DFT results

[optB86b-vdW] PbTe (lead telluride) in No. 194 (remark: doubtful: the gap is so narrow that the bands may be crossed or inverted): calculated Eg^dir = 0.195 eV; vs observed: PbTe (rocksalt, Fm-3m): smallest direct gap 0.32 eV (300 K, direct)
[PBEsol] In2AlAs3 in I-4m2, (100) surface, 6.3 Å film: calculated Eg^dir = 0.733 eV